According to PBEsol (partly with r2SCAN force constants) + T-matrix and Boltzmann transport, the Mo(Si) defect in 4H-SiC (4H polytype, quasi-cubic (k) Si site, neutral, 2 unpaired electrons, 1e20 defects/cm³, averaged over directions) (remark: the same calculation in r2SCAN missed its lab check; leaves out scattering by the defect's spin or reorientation; from a small supercell, whose images affect the defect strongly) has a reduction of the lattice thermal conductivity at 300 K of 63 % and an added thermal resistivity at 300 K of 4.0 m K/kW.